Calculated properties

[r²SCAN] PtPdCdIn (Pmmm): ΔE_f = -0.48 eV atom⁻¹
[LDA] AgSnAs (R-3m) (remark: doubtful: it includes the strain energy of another functional's geometry): ΔE_f = 0.09 eV atom⁻¹